r2SCAN meta-GGA gives Ca2AgZn3Sn4 (space group P-4m2, #115) a mean imaginary part of the interband dielectric function from 800 to 2500 nm of 20.
r2SCAN shifted to the HSE06 gap predicts that LiSr2BiS4 (space group Imma, #74) has a theoretical absorption onset relative to the band gap of 0.08 eV, an energy at which direct absorption first reaches 10 per micrometre of 3.48 eV, an optical absorption coefficient for vertical transitions at a wavelength of 589 nm of 0.00 per μm and an ideal solar conversion efficiency of a 0.5 micron thick PV cell without phonon-assisted absorption of 6.8 %.